Computed values

bare TiN(100), reaction Mo(cht)(CO)3 → Mo(cht)(CO)2* + CO* (Mo(cht)(CO)3 = tricarbonyl(cycloheptatriene)molybdenum) at a full inhibitor layer of trimethoxy(propyl)silane (bound by Si(nPr)(OMe)3 → SiC5H13O2* + CH3O*; 1.7 per nm²), 1.78 nm² cell, gas at 10 Pa | transition-state theory on rev-vdW-DF2//r²SCAN+rVV10 (remark: not checked against measurements; the top may be a constrained point on the way into the layer; with estimated vibrations) | common logarithm of the forward reaction rate coefficient (per second, from the adsorbed state) at 250 °C -2.6
amorphous SiO2 with 4.1 OH per nm², reaction Mo(CO)6 → Mo(CO)5* + CO at a full inhibitor layer of (dimethylamino)dimethyl(octyl)silane (bound by SiMe2(nOct)(NMe2) + H* → SiC10H23* + C2H7N; 2.8 per nm²), 1.45 nm² cell | ωB97M-V//r²SCAN+rVV10 (remark: not checked against measurements; a higher saddle may lie on the way; an unconfirmed saddle; one patch of a glass that a learned potential made; the slab has a lower form) | energy of the transition state with respect to the separated reactants 1.77 eV | barrier height measured from the adsorbed state 2.61 eV | inhibitor-induced shift in transition-state energy (inhibited minus uninhibited surface, each at its best site) 1.55 eV
F-terminated amorphous HfO2 (6.7 F nm⁻²), reaction Hf(NMe2)4 → Hf(NMe2)3* + NMe2* (Hf(NMe2)4 = tetrakis(dimethylamido)hafnium), 1.19 nm² periodic slab model | r²SCAN+rVV10 (remark: this method missed its lab check on barriers; a lower path may exist; one patch of a glass that a learned potential made; the saddle may be that of another motion; the slab has a lower form) | barrier height measured from the adsorbed state 1.37 eV | energy of the transition state with respect to the separated reactants -1.54 eV
clean Ru(0001) surface, reaction Ru(EtCp)2 → C14H17Ru* + H* (by C-H scission; Ru(EtCp)2 = bis(ethylcyclopentadienyl)ruthenium) at a full inhibitor layer of acetone (bound by acetone → C3H5O* + ½ H2; 4.4 per nm²), 1.57 nm² periodic slab model | optB88-vdW//r²SCAN+rVV10 (remark: not checked against measurements; a spectator ligand has slipped on or left its metal; an unconfirmed saddle; the inhibitors move aside, over an unknown barrier) | energy of the transition state with respect to the separated reactants 2.16 eV | barrier height measured from the adsorbed state 3.10 eV | inhibitor-induced shift in transition-state energy (inhibited minus uninhibited surface, each at its best site) 3.84 eV
clean W(110) surface, HfCl4 adsorbed on a full inhibitor layer of pinacolborane (bound by HBpin → BC6H12O2* + ½ H2; 2.7 per nm²), lateral cell area 1.48 nm², under 10 Pa of gas | transition-state theory on optB88-vdW//r²SCAN+rVV10 (remark: not checked against measurements; it binds more strongly between the inhibitors; rates may be too high at low temperature; with estimated vibrations) | log10(equilibrium coverage) of the molecularly adsorbed species at 250 °C, as a fraction of sites and with reactions neglected -7.9
hydroxylated (0001) surface of hexagonal La2O3 with 10.0 OH groups per nm², reaction Ru(tmm)(CO)3 → RuC7H6O3* (in which the surface's O-H bond parts; Ru(tmm)(CO)3 = tricarbonyl(trimethylenemethane)ruthenium) at a full inhibitor layer of aniline (bound by aniline + OH* → C6H6N* + H2O; 3.3 per nm²), lateral cell area 1.20 nm², under 10 Pa of gas | transition-state theory on ωB97M-V//r²SCAN+rVV10 (remark: not checked against measurements; includes a rearrangement of the surface; other bonds change too; the inhibitors move aside, over an unknown barrier; the slab has a lower form; the surface has many forms, and lower ones may exist; with estimated vibrations) | log10(k_−1/s⁻¹) for the reverse step at 250 °C -2.9